First-principles data

Compound	Space group	Case	Functional	Result
MgZn4Te5	P3m1	point defect As_Te	r2SCAN+rVV10, against HSE06's band edges	defect's acceptor level, above the valence-band top 0.60 eV; defect's deepest level, from the nearer band edge 0.60 eV
GdCo4Sn6	I-42m	-	DFT (r2SCAN)	density 8.85 g/cm³; energy above competing phases 46 meV/atom; cohesive energy 3.99 eV/atom; states at Fermi level 0.39 per eV per atom